DFT results

[PBEsol] orthorhombic Ag3Sn: density of states within about 0.2 eV of the Fermi energy = 0.277 states/eV per atom
[HSE06] L12 AuCu3 (Pm-3m): density of states within about 0.2 eV of the Fermi energy = 0.175 states/eV per atom, average vF = 11.89 10⁵ m/s
[LDA] Ru2Ni (P-3m1), +2.4% equibiaxial strain in (0001), other strain components zero: density of states within about 0.2 eV of the Fermi energy = 1.468 states/eV per atom, average vF = 3.459 10⁵ m/s
[PBEsol+SOC] SrFeIrSe6 (P312): density of states within about 0.2 eV of the Fermi energy = 0.514 states/eV per atom, largest on-site spin moment = 1.127 μB, maximum magnitude of the site-projected orbital moment = 0.054 μB
[SCAN+rVV10] 1T-TiTe2 (P-3m1), +1.5% uniaxial strain along [1-100], other dimensions held: density of states within about 0.2 eV of the Fermi energy = 0.436 states/eV per atom, average vF = 3.915 10⁵ m/s, E(ε) − E(0) = 1.015 meV/atom, uniaxial stress (tension positive) = 1.203 GPa
[rSCAN] InCdSb (P6_3mc) (remark: doubtful): density of states within about 0.2 eV of the Fermi energy = 0.520 states/eV per atom
[TASK] Al2B3N4Sb (Imm2): density of states within about 0.2 eV of the Fermi energy = 0.090 states/eV per atom
[PBEsol] AlB2 (P6/mmm), under uniaxial strain of +2.4% in the [11-20] direction: density of states within about 0.2 eV of the Fermi energy = 0.124 states/eV per atom, E(ε) − E(0) = 8.155 meV/atom, uniaxial stress (tension positive) = 12.39 GPa
[PBEsol] LaAu5 (P6/mmm): density of states within about 0.2 eV of the Fermi energy = 0.534 states/eV per atom, G_VRH = 32.93 GPa, Hill-averaged Young's modulus = 91.21 GPa, elastic tensor component C11 = 187.6 GPa, elastic tensor component C12 = 104.3 GPa, elastic tensor component C13 = 102.0 GPa
[LDA] Zr2SnN (R-3m): density of states within about 0.2 eV of the Fermi energy = 0.494 states/eV per atom, average vF = 5.629 10⁵ m/s
[LDA] Zn3Cd (R-3m), on the lattice of Zn3In: density of states within about 0.2 eV of the Fermi energy = 0.340 states/eV per atom
[HSE06] In3Al2N4Sb (R3m): density of states within about 0.2 eV of the Fermi energy = 0.091 states/eV per atom
[mBEEF] ordered Sn0.25Si0.75 (P-6m2), under uniaxial strain of -0.5% in the [0001] direction: density of states within about 0.2 eV of the Fermi energy = 0.061 states/eV per atom, E(ε) − E(0) = 0.298 meV/atom, uniaxial stress (tension positive) = -0.928 GPa
[HSE06] CuAl2-type AgIn2: density of states within about 0.2 eV of the Fermi energy = 0.319 states/eV per atom
[HISS] HgNi (Pm-3m), -2.25% biaxial strain parallel to (001): density of states within about 0.2 eV of the Fermi energy = 0.363 states/eV per atom, average vF = 9.345 10⁵ m/s, E(ε) − E(0) = -0.300 meV/atom, average in-plane stress (tensile positive) = -0.572 GPa
[MS-PBEl] Ti3Zn (Pm-3n): density of states within about 0.2 eV of the Fermi energy = 0.989 states/eV per atom
[LAK] TaWMo2C4 (Pmm2): density of states within about 0.2 eV of the Fermi energy = 0.372 states/eV per atom
[r2SCAN] LaScNi2Sn2 (P-3m1), pressurized to 3 GPa: density of states within about 0.2 eV of the Fermi energy = 0.410 states/eV per atom
[PBEsol] MgRh3B (P6_3/mmc): density of states within about 0.2 eV of the Fermi energy = 0.797 states/eV per atom, G_VRH = 65.88 GPa, Hill-averaged Young's modulus = 176.8 GPa, elastic tensor component C11 = 317.1 GPa, elastic tensor component C12 = 156.8 GPa, elastic tensor component C13 = 127.4 GPa
[LDA] Ta5Cu (P4/mmm): density of states within about 0.2 eV of the Fermi energy = 0.969 states/eV per atom
[r2SCAN+rVV10] NbTiMo2Si4 (Pm): density of states within about 0.2 eV of the Fermi energy = 0.502 states/eV per atom
[LAK] NiAs-type NbS (P63/mmc), +1.5% biaxial strain in the (10-10) plane: density of states within about 0.2 eV of the Fermi energy = 0.699 states/eV per atom, average vF = 5.195 10⁵ m/s, E(ε) − E(0) = 5.789 meV/atom, average in-plane stress (tensile positive) = 3.772 GPa
[r2SCAN] Cd2Ag3 (Immm): density of states within about 0.2 eV of the Fermi energy = 0.263 states/eV per atom
[SOGGA] Al2In2PAs3 (C2/m), +2.4% biaxial strain parallel to (001): density of states within about 0.2 eV of the Fermi energy = 0.395 states/eV per atom, E(ε) − E(0) = 9.647 meV/atom, average in-plane stress (tensile positive) = 3.267 GPa